DFT results

1. Ru2GeZn (space group P4/mmm): DFT-r2SCAN (ρλ)_ab 6.285 10⁻¹⁶ Ω m², ρ × λ parallel to the c axis 6.224 10⁻¹⁶ Ω m²
2. zincblende beryllium selenide (space group F-43m), (111) plane strained biaxially by -2.4%: LAK average volume per atom 17 Å^3/atom
3. Be2CuGaS4 (space group I-42m): r2SCAN+D4 lowest Γ-point phonon frequency excluding acoustic modes (imaginary reported as negative) 127.7 1/cm, direction-averaged optical dielectric constant 6.008, static refractive index n(0) averaged over directions 2.451, birefringence (ne − no) 0.022
4. double perovskite Ba2ScSbO6, (001) plane strained biaxially by +2.25%: N12 (remark: without LO-TO splitting) highest optical phonon frequency at Γ 734 1/cm